Computed values

formula, space group, theory, magnetic moment [μB per atom]
MnKGeF₅, "C2/c, monoclinic", r²SCAN+U, 0.00